Relaxed structures from a DFT study of an ordered alloy with C on 1 of 16 Ge sites in Ge (Fd-3m); neutral Ge15C cell of symmetry F-43m, in tension along [111]

They can include metastable forms, forms that only their symmetry keeps from distorting, and reference structures, such as a clean host or a free molecule. Many lattices were held, and may come from another functional.

The crystal with its guest (Ge15C), relaxed in r2SCAN with its tensile strain held at 1% and its other strains free:
{"group": "R3m", "cell": {"a": 7.842, "c": 19.437}, "sites": [["C", "3a", 0, 0, 0.9999], ["Ge", "3a", 0, 0, 0.1125], ["Ge", "3a", 0, 0, 0.5002], ["Ge", "3a", 0, 0, 0.625], ["Ge", "9b", 0.0001, 0.5, 0.0003], ["Ge", "9b", 0.0327, 0.5164, 0.6289], ["Ge", "9b", 0.1669, 0.3338, 0.8337], ["Ge", "9b", 0.1674, 0.3348, 0.4579]]}

The crystal with its guest (Ge15C), relaxed in r2SCAN with its tensile strain held at 2.5% and its other strains free:
{"group": "R3m", "cell": {"a": 7.827, "c": 19.726}, "sites": [["C", "3a", 0, 0, 0.0003], ["Ge", "3a", 0, 0, 0.3756], ["Ge", "3a", 0, 0, 0.4996], ["Ge", "3a", 0, 0, 0.8878], ["Ge", "9b", 0.0002, 0.5001, 0.9992], ["Ge", "9b", 0.0008, 0.5004, 0.4993], ["Ge", "9b", 0.0017, 0.5009, 0.8758], ["Ge", "9b", 0.183, 0.366, 0.7046]]}

The crystal with its guest (Ge15C), relaxed in r2SCAN with its tensile strain held at 5% and its other strains free:
{"group": "R3m", "cell": {"a": 7.803, "c": 20.207}, "sites": [["C", "3a", 0, 0, 0.001], ["Ge", "3a", 0, 0, 0.3765], ["Ge", "3a", 0, 0, 0.4996], ["Ge", "3a", 0, 0, 0.8881], ["Ge", "9b", 0.0009, 0.5004, 0.9985], ["Ge", "9b", 0.0014, 0.5007, 0.4988], ["Ge", "9b", 0.0024, 0.5012, 0.8763], ["Ge", "9b", 0.183, 0.3659, 0.7047]]}

The crystal with its guest (Ge15C), relaxed in r2SCAN with its tensile strain held at 7.5% and its other strains free:
{"group": "R3m", "cell": {"a": 7.779, "c": 20.688}, "sites": [["C", "3a", 0, 0, 0.0026], ["Ge", "3a", 0, 0, 0.3768], ["Ge", "3a", 0, 0, 0.4992], ["Ge", "3a", 0, 0, 0.8874], ["Ge", "9b", 0.0012, 0.5006, 0.998], ["Ge", "9b", 0.002, 0.501, 0.4984], ["Ge", "9b", 0.0029, 0.5014, 0.8767], ["Ge", "9b", 0.1833, 0.3667, 0.7049]]}

The crystal with its guest (Ge15C), relaxed in r2SCAN with its tensile strain held at 10% and its other strains free:
{"group": "R3m", "cell": {"a": 7.763, "c": 21.169}, "sites": [["C", "3a", 0, 0, 0.0066], ["Ge", "3a", 0, 0, 0.3777], ["Ge", "3a", 0, 0, 0.4995], ["Ge", "3a", 0, 0, 0.8829], ["Ge", "9b", 0.0009, 0.5005, 0.4975], ["Ge", "9b", 0.002, 0.501, 0.998], ["Ge", "9b", 0.0036, 0.5018, 0.8772], ["Ge", "9b", 0.1842, 0.3684, 0.7052]]}

The crystal with its guest (Ge15C), relaxed in r2SCAN with its tensile strain held at 12.5% and its other strains free:
{"group": "R3m", "cell": {"a": 7.745, "c": 21.65}, "sites": [["C", "3a", 0, 0, 0.0127], ["Ge", "3a", 0, 0, 0.3785], ["Ge", "3a", 0, 0, 0.4996], ["Ge", "3a", 0, 0, 0.8768], ["Ge", "9b", 0.003, 0.5015, 0.998], ["Ge", "9b", 0.0043, 0.5021, 0.8774], ["Ge", "9b", 0.1669, 0.3338, 0.8295], ["Ge", "9b", 0.1849, 0.3699, 0.7058]]}

The crystal with its guest (Ge15C), relaxed in r2SCAN with its tensile strain held at 17.5% and its other strains free:
{"group": "R3m", "cell": {"a": 7.731, "c": 22.613}, "sites": [["C", "3a", 0, 0, 0.0222], ["Ge", "3a", 0, 0, 0.3798], ["Ge", "3a", 0, 0, 0.4999], ["Ge", "3a", 0, 0, 0.8619], ["Ge", "9b", 0.0028, 0.5014, 0.8778], ["Ge", "9b", 0.0052, 0.5026, 0.9991], ["Ge", "9b", 0.1703, 0.3405, 0.8285], ["Ge", "9b", 0.1861, 0.3722, 0.7066]]}

The crystal with its guest (Ge15C), relaxed in r2SCAN with its tensile strain held at 20% and its other strains free:
{"group": "R3m", "cell": {"a": 7.733, "c": 23.094}, "sites": [["C", "3a", 0, 0, 0.9756], ["Ge", "3a", 0, 0, 0.1445], ["Ge", "3a", 0, 0, 0.5], ["Ge", "3a", 0, 0, 0.6194], ["Ge", "9b", 0.0111, 0.5056, 0.5046], ["Ge", "9b", 0.0398, 0.5199, 0.6268], ["Ge", "9b", 0.1674, 0.3348, 0.4556], ["Ge", "9b", 0.1699, 0.3398, 0.3332]]}

The crystal with its guest (Ge15C), relaxed in r2SCAN with its tensile strain held at 15% and its other strains free:
{"group": "R3m", "cell": {"a": 7.736, "c": 22.131}, "sites": [["C", "3a", 0, 0, 0.0188], ["Ge", "3a", 0, 0, 0.3791], ["Ge", "3a", 0, 0, 0.4996], ["Ge", "3a", 0, 0, 0.8691], ["Ge", "9b", 0.0039, 0.5019, 0.8775], ["Ge", "9b", 0.0041, 0.502, 0.9984], ["Ge", "9b", 0.1684, 0.3368, 0.8288], ["Ge", "9b", 0.1856, 0.3712, 0.7065]]}

The crystal with its guest (Ge15C), relaxed in PBEsol with its tensile strain held at 1% and its other strains free:
{"group": "R3m", "cell": {"a": 7.835, "c": 19.392}, "sites": [["C", "3a", 0, 0, 0.9999], ["Ge", "3a", 0, 0, 0.1115], ["Ge", "3a", 0, 0, 0.5001], ["Ge", "3a", 0, 0, 0.6252], ["Ge", "9b", 0.0012, 0.5006, 0], ["Ge", "9b", 0.035, 0.5175, 0.6292], ["Ge", "9b", 0.1676, 0.3352, 0.834], ["Ge", "9b", 0.1677, 0.3354, 0.4579]]}

The crystal with its guest (Ge15C), relaxed in PBEsol with its tensile strain held at 2.5% and its other strains free:
{"group": "R3m", "cell": {"a": 7.817, "c": 19.68}, "sites": [["C", "3a", 0, 0, 0.9996], ["Ge", "3a", 0, 0, 0.111], ["Ge", "3a", 0, 0, 0.5003], ["Ge", "3a", 0, 0, 0.6245], ["Ge", "9b", 0.0006, 0.5003, 0.0006], ["Ge", "9b", 0.0347, 0.5174, 0.629], ["Ge", "9b", 0.1678, 0.3355, 0.8343], ["Ge", "9b", 0.1679, 0.3357, 0.4575]]}

The crystal with its guest (Ge15C), relaxed in PBEsol with its tensile strain held at 5% and its other strains free:
{"group": "R3m", "cell": {"a": 7.779, "c": 20.16}, "sites": [["C", "3a", 0, 0, 0.001], ["Ge", "3a", 0, 0, 0.3766], ["Ge", "3a", 0, 0, 0.4995], ["Ge", "3a", 0, 0, 0.8895], ["Ge", "9b", 0.0002, 0.5001, 0.9985], ["Ge", "9b", 0.0032, 0.5016, 0.4984], ["Ge", "9b", 0.0032, 0.5016, 0.8763], ["Ge", "9b", 0.184, 0.368, 0.7046]]}

The crystal with its guest (Ge15C), relaxed in PBEsol with its tensile strain held at 7.5% and its other strains free:
{"group": "R3m", "cell": {"a": 7.752, "c": 20.64}, "sites": [["C", "3a", 0, 0, 0.998], ["Ge", "3a", 0, 0, 0.1103], ["Ge", "3a", 0, 0, 0.5006], ["Ge", "3a", 0, 0, 0.6226], ["Ge", "9b", 0.0348, 0.5174, 0.6287], ["Ge", "9b", 0.1672, 0.3344, 0.3355], ["Ge", "9b", 0.1687, 0.3374, 0.8354], ["Ge", "9b", 0.1687, 0.3374, 0.4566]]}

The crystal with its guest (Ge15C), relaxed in PBEsol with its tensile strain held at 10% and its other strains free:
{"group": "R3m", "cell": {"a": 7.73, "c": 21.12}, "sites": [["C", "3a", 0, 0, 0.0041], ["Ge", "3a", 0, 0, 0.3781], ["Ge", "3a", 0, 0, 0.4994], ["Ge", "3a", 0, 0, 0.8886], ["Ge", "9b", 0.0017, 0.5008, 0.9975], ["Ge", "9b", 0.0048, 0.5024, 0.4972], ["Ge", "9b", 0.0051, 0.5025, 0.8772], ["Ge", "9b", 0.1845, 0.3691, 0.7047]]}

The crystal with its guest (Ge15C), relaxed in PBEsol with its tensile strain held at 12.5% and its other strains free:
{"group": "R3m", "cell": {"a": 7.693, "c": 21.6}, "sites": [["C", "3a", 0, 0, 0.9888], ["Ge", "3a", 0, 0, 0.1182], ["Ge", "3a", 0, 0, 0.5004], ["Ge", "3a", 0, 0, 0.6207], ["Ge", "9b", 0.0374, 0.5187, 0.6278], ["Ge", "9b", 0.1681, 0.3362, 0.3358], ["Ge", "9b", 0.1685, 0.3369, 0.838], ["Ge", "9b", 0.1699, 0.3399, 0.4557]]}

The crystal with its guest (Ge15C), relaxed in PBEsol with its tensile strain held at 11.25% and its other strains free:
{"group": "R3m", "cell": {"a": 7.716, "c": 21.36}, "sites": [["C", "3a", 0, 0, 0.9928], ["Ge", "3a", 0, 0, 0.1147], ["Ge", "3a", 0, 0, 0.5005], ["Ge", "3a", 0, 0, 0.6213], ["Ge", "9b", 0.0367, 0.5184, 0.6283], ["Ge", "9b", 0.1678, 0.3356, 0.3358], ["Ge", "9b", 0.1687, 0.3374, 0.837], ["Ge", "9b", 0.1695, 0.339, 0.4559]]}

The crystal with its guest (Ge15C), relaxed in PBEsol with its tensile strain held at 15% and its other strains free:
{"group": "R3m", "cell": {"a": 7.686, "c": 22.08}, "sites": [["C", "3a", 0, 0, 0.9826], ["Ge", "3a", 0, 0, 0.125], ["Ge", "3a", 0, 0, 0.5004], ["Ge", "3a", 0, 0, 0.6198], ["Ge", "9b", 0.0384, 0.5192, 0.6271], ["Ge", "9b", 0.1672, 0.3344, 0.8391], ["Ge", "9b", 0.1687, 0.3374, 0.3356], ["Ge", "9b", 0.1701, 0.3402, 0.4556]]}

The crystal with its guest (Ge15C), relaxed in PBEsol with its tensile strain held at 13.75% and its other strains free:
{"group": "R3m", "cell": {"a": 7.691, "c": 21.84}, "sites": [["C", "3a", 0, 0, 0.9852], ["Ge", "3a", 0, 0, 0.1222], ["Ge", "3a", 0, 0, 0.5004], ["Ge", "3a", 0, 0, 0.6202], ["Ge", "9b", 0.038, 0.519, 0.6274], ["Ge", "9b", 0.1677, 0.3355, 0.8387], ["Ge", "9b", 0.1684, 0.3368, 0.3357], ["Ge", "9b", 0.17, 0.3401, 0.4556]]}

The crystal with its guest (Ge15C), relaxed in PBEsol with its tensile strain held at 22.5% and its other strains free:
{"group": "R3m", "cell": {"a": 7.579, "c": 23.52}, "sites": [["C", "3a", 0, 0, 0.9737], ["Ge", "3a", 0, 0, 0.1285], ["Ge", "3a", 0, 0, 0.5011], ["Ge", "3a", 0, 0, 0.615], ["Ge", "9b", 0.0392, 0.5196, 0.6257], ["Ge", "9b", 0.169, 0.3379, 0.8429], ["Ge", "9b", 0.171, 0.342, 0.3353], ["Ge", "9b", 0.1727, 0.3455, 0.4567]]}

The crystal with its guest (Ge15C), relaxed in PBEsol with its tensile strain held at 17.5% and its other strains free:
{"group": "R3m", "cell": {"a": 7.667, "c": 22.56}, "sites": [["C", "3a", 0, 0, 0.9788], ["Ge", "3a", 0, 0, 0.1291], ["Ge", "3a", 0, 0, 0.5006], ["Ge", "3a", 0, 0, 0.6188], ["Ge", "9b", 0.0005, 0.5003, 0.5066], ["Ge", "9b", 0.0389, 0.5194, 0.6266], ["Ge", "9b", 0.1693, 0.3385, 0.3355], ["Ge", "9b", 0.1703, 0.3406, 0.4555]]}

The crystal with its guest (Ge15C), relaxed in PBEsol with its tensile strain held at 21.25% and its other strains free:
{"group": "R3m", "cell": {"a": 7.636, "c": 23.28}, "sites": [["C", "3a", 0, 0, 0.9754], ["Ge", "3a", 0, 0, 0.1346], ["Ge", "3a", 0, 0, 0.5007], ["Ge", "3a", 0, 0, 0.617], ["Ge", "9b", 0.0041, 0.502, 0.5075], ["Ge", "9b", 0.0393, 0.5196, 0.6262], ["Ge", "9b", 0.1703, 0.3406, 0.3349], ["Ge", "9b", 0.1703, 0.3406, 0.4555]]}

The crystal with its guest (Ge15C), relaxed in PBEsol with its tensile strain held at 20% and its other strains free:
{"group": "R3m", "cell": {"a": 7.643, "c": 23.04}, "sites": [["C", "3a", 0, 0, 0.024], ["Ge", "3a", 0, 0, 0.3825], ["Ge", "3a", 0, 0, 0.4992], ["Ge", "3a", 0, 0, 0.8669], ["Ge", "9b", 0.0066, 0.5033, 0.9983], ["Ge", "9b", 0.0073, 0.5036, 0.8778], ["Ge", "9b", 0.1682, 0.3363, 0.826], ["Ge", "9b", 0.1862, 0.3724, 0.7071]]}

The crystal with its guest (Ge15C), relaxed in RPBE with its tensile strain held at 1% and its other strains free:
{"group": "R3m", "cell": {"a": 8.027, "c": 19.884}, "sites": [["C", "3a", 0, 0, 0.9998], ["Ge", "3a", 0, 0, 0.1117], ["Ge", "3a", 0, 0, 0.5001], ["Ge", "3a", 0, 0, 0.6252], ["Ge", "9b", 0.0003, 0.5001, 0.0002], ["Ge", "9b", 0.0347, 0.5173, 0.6292], ["Ge", "9b", 0.1671, 0.3341, 0.8337], ["Ge", "9b", 0.1676, 0.3353, 0.4579]]}

The crystal with its guest (Ge15C), relaxed in RPBE with its tensile strain held at 2.5% and its other strains free:
{"group": "R3m", "cell": {"a": 8.01, "c": 20.18}, "sites": [["C", "3a", 0, 0, 0.0004], ["Ge", "3a", 0, 0, 0.3754], ["Ge", "3a", 0, 0, 0.4996], ["Ge", "3a", 0, 0, 0.8886], ["Ge", "9b", 0.0002, 0.5001, 0.9992], ["Ge", "9b", 0.001, 0.5005, 0.4993], ["Ge", "9b", 0.0022, 0.5011, 0.8758], ["Ge", "9b", 0.1839, 0.3678, 0.7044]]}

The crystal with its guest (Ge15C), relaxed in RPBE with its tensile strain held at 5% and its other strains free:
{"group": "R3m", "cell": {"a": 7.983, "c": 20.672}, "sites": [["C", "3a", 0, 0, 0.9987], ["Ge", "3a", 0, 0, 0.1116], ["Ge", "3a", 0, 0, 0.5006], ["Ge", "3a", 0, 0, 0.6238], ["Ge", "9b", 0.0348, 0.5174, 0.6288], ["Ge", "9b", 0.1671, 0.3342, 0.3348], ["Ge", "9b", 0.1674, 0.3348, 0.8345], ["Ge", "9b", 0.168, 0.336, 0.457]]}

The crystal with its guest (Ge15C), relaxed in RPBE with its tensile strain held at 7.5% and its other strains free:
{"group": "R3m", "cell": {"a": 7.963, "c": 21.164}, "sites": [["C", "3a", 0, 0, 0.0029], ["Ge", "3a", 0, 0, 0.377], ["Ge", "3a", 0, 0, 0.4995], ["Ge", "3a", 0, 0, 0.8875], ["Ge", "9b", 0.0016, 0.5008, 0.998], ["Ge", "9b", 0.0017, 0.5008, 0.4984], ["Ge", "9b", 0.0034, 0.5017, 0.8768], ["Ge", "9b", 0.1845, 0.369, 0.7045]]}

The crystal with its guest (Ge15C), relaxed in RPBE with its tensile strain held at 10% and its other strains free:
{"group": "R3m", "cell": {"a": 7.942, "c": 21.656}, "sites": [["C", "3a", 0, 0, 0.9909], ["Ge", "3a", 0, 0, 0.1192], ["Ge", "3a", 0, 0, 0.5005], ["Ge", "3a", 0, 0, 0.6222], ["Ge", "9b", 0.0378, 0.5189, 0.628], ["Ge", "9b", 0.1669, 0.3337, 0.8363], ["Ge", "9b", 0.1678, 0.3357, 0.3353], ["Ge", "9b", 0.1688, 0.3375, 0.4562]]}

The crystal with its guest (Ge15C), relaxed in RPBE with its tensile strain held at 8.75% and its other strains free:
{"group": "R3m", "cell": {"a": 7.95, "c": 21.41}, "sites": [["C", "3a", 0, 0, 0.9946], ["Ge", "3a", 0, 0, 0.1151], ["Ge", "3a", 0, 0, 0.5006], ["Ge", "3a", 0, 0, 0.6227], ["Ge", "9b", 0.0365, 0.5183, 0.6285], ["Ge", "9b", 0.1672, 0.3345, 0.8354], ["Ge", "9b", 0.1677, 0.3353, 0.3354], ["Ge", "9b", 0.1685, 0.337, 0.4564]]}

The crystal with its guest (Ge15C), relaxed in RPBE with its tensile strain held at 12.5% and its other strains free:
{"group": "R3m", "cell": {"a": 7.932, "c": 22.148}, "sites": [["C", "3a", 0, 0, 0.9826], ["Ge", "3a", 0, 0, 0.1286], ["Ge", "3a", 0, 0, 0.5003], ["Ge", "3a", 0, 0, 0.6212], ["Ge", "9b", 0.0023, 0.5011, 0.5043], ["Ge", "9b", 0.0402, 0.5201, 0.6272], ["Ge", "9b", 0.1686, 0.3371, 0.3349], ["Ge", "9b", 0.1689, 0.3378, 0.4561]]}

The crystal with its guest (Ge15C), relaxed in RPBE with its tensile strain held at 15% and its other strains free:
{"group": "R3m", "cell": {"a": 7.944, "c": 22.64}, "sites": [["C", "3a", 0, 0, 0.0216], ["Ge", "3a", 0, 0, 0.3796], ["Ge", "3a", 0, 0, 0.5001], ["Ge", "3a", 0, 0, 0.8629], ["Ge", "9b", 0.003, 0.5015, 0.8774], ["Ge", "9b", 0.0055, 0.5028, 0.999], ["Ge", "9b", 0.17, 0.34, 0.829], ["Ge", "9b", 0.1877, 0.3754, 0.7066]]}

The crystal with its guest (Ge15C), relaxed in RPBE with its tensile strain held at 17.5% and its other strains free:
{"group": "R3m", "cell": {"a": 7.931, "c": 23.133}, "sites": [["C", "3a", 0, 0, 0.0242], ["Ge", "3a", 0, 0, 0.38], ["Ge", "3a", 0, 0, 0.4998], ["Ge", "3a", 0, 0, 0.8572], ["Ge", "9b", 0.0016, 0.5008, 0.8776], ["Ge", "9b", 0.0061, 0.503, 0.9995], ["Ge", "9b", 0.1717, 0.3435, 0.8287], ["Ge", "9b", 0.188, 0.376, 0.7071]]}

The crystal with its guest (Ge15C), relaxed in RPBE with its tensile strain held at 20% and its other strains free:
{"group": "R3m", "cell": {"a": 7.917, "c": 23.625}, "sites": [["C", "3a", 0, 0, 0.0259], ["Ge", "3a", 0, 0, 0.3804], ["Ge", "3a", 0, 0, 0.4995], ["Ge", "3a", 0, 0, 0.8538], ["Ge", "9b", 0.0009, 0.5005, 0.8775], ["Ge", "9b", 0.0068, 0.5034, 0.0001], ["Ge", "9b", 0.1728, 0.3456, 0.8285], ["Ge", "9b", 0.1881, 0.3761, 0.7073]]}

The crystal with its guest (Ge15C), relaxed in RPBE with its tensile strain held at 16.25% and its other strains free:
{"group": "R3m", "cell": {"a": 7.937, "c": 22.887}, "sites": [["C", "3a", 0, 0, 0.977], ["Ge", "3a", 0, 0, 0.1397], ["Ge", "3a", 0, 0, 0.5002], ["Ge", "3a", 0, 0, 0.6203], ["Ge", "9b", 0.0082, 0.5041, 0.5045], ["Ge", "9b", 0.0423, 0.5212, 0.6265], ["Ge", "9b", 0.1679, 0.3357, 0.4558], ["Ge", "9b", 0.1695, 0.339, 0.3341]]}

The crystal with its guest (Ge15C), relaxed in RPBE with its tensile strain held at 22.5% and its other strains free:
{"group": "R3m", "cell": {"a": 7.902, "c": 24.117}, "sites": [["C", "3a", 0, 0, 0.9717], ["Ge", "3a", 0, 0, 0.1498], ["Ge", "3a", 0, 0, 0.5012], ["Ge", "3a", 0, 0, 0.6179], ["Ge", "9b", 0.0143, 0.5071, 0.5056], ["Ge", "9b", 0.0428, 0.5214, 0.6254], ["Ge", "9b", 0.1668, 0.3335, 0.4571], ["Ge", "9b", 0.1708, 0.3415, 0.3317]]}

The crystal with its guest (Ge15C), relaxed in RPBE with its tensile strain held at 16.88% and its other strains free:
{"group": "R3m", "cell": {"a": 7.929, "c": 23.011}, "sites": [["C", "3a", 0, 0, 0.9765], ["Ge", "3a", 0, 0, 0.1403], ["Ge", "3a", 0, 0, 0.5002], ["Ge", "3a", 0, 0, 0.6201], ["Ge", "9b", 0.0084, 0.5042, 0.5048], ["Ge", "9b", 0.0424, 0.5212, 0.6264], ["Ge", "9b", 0.168, 0.3359, 0.4558], ["Ge", "9b", 0.1695, 0.339, 0.334]]}
